Simulation summary

SrYSe2F (space group No. 129), (100)-oriented surface, 6.1 Å film by DFT-HSE06 => calculated Eg^dir 0.275 eV
stannite Cu2HgGeTe4 (space group No. 121), (100)-oriented surface, 6.1 Å film by DFT-r2SCAN => calculated Eg^dir 0.737 eV
perovskite SrHfS3 by HISS+SOC => calculated Eg^dir 2.669 eV
GaAl4AsSb4 (space group No. 160), (11-20)-oriented surface, 8.6 Å film by HISS => calculated Eg^dir 2.004 eV
BaZnOS (space group No. 29), (100)-oriented surface, 6.2 Å film by DFT-HSE06 => calculated Eg^dir 3.302 eV
CsYSnCl6 (space group No. 149) by DFT-HSE06 => calculated Eg^dir 4.868 eV
CaNb2O6 (space group C2/m), (010) surface, 5.7 Å film by HSE12s => calculated Eg^dir 5.298 eV
BeZnTe2 (space group No. 156), (11-20)-oriented surface, 8.2 Å film by DFT-r2SCAN => calculated Eg^dir 2.852 eV
Ba2Y2Ge2O (space group No. 139), (100)-oriented surface, 4.6 Å film by DFT-PBEsol (remark: doubtful: the gap is so narrow that the bands may be crossed or inverted) => calculated Eg^dir 0.018 eV
Pb3Zn2S2Te3 (space group Cm), (010) surface, 6.1 Å film by r2SCAN+rVV10 => calculated Eg^dir 0.647 eV
Ag2SiS3 (space group No. 36), (100)-oriented surface, 11.4 Å film by HSE12s => calculated Eg^dir 3.096 eV
Ba2AuP (space group No. 160), (11-20)-oriented surface, 9.1 Å film by DFT-HSE06 => calculated Eg^dir 0.986 eV